r2SCAN predicts that ZnCd$_3$S$_2$Te$_2$ in P3m1, No. 156 has a volume per atom of 28.5 A^3/atom.